Calculated properties

DFT (r2SCAN) predicts that a Ce(Ga) center in GaAl7N8 [Cm] (an ordered alloy) has a net atomic charge of Ce from Bader analysis, defect charge state +1 of 2.04 e and a net atomic charge of Ce from Bader analysis, defect charge state 0 of 1.76 e.